DFT results

| compound | symmetry | functional | result |
|---|---|---|---|
| PuOsB2 | Pnma | r²SCAN | sizes of spin moments (with spin-orbit coupling, Pu) 3.87 μB; sizes of spin moments (with spin-orbit coupling, Os) 0.18 μB; net spin moment (with spin-orbit coupling) 4.01 μB per formula unit |
| Tl3Co2PaO6 | C2/m | r2SCAN+U | sizes of spin moments (with spin-orbit coupling, Co) 2.62 μB |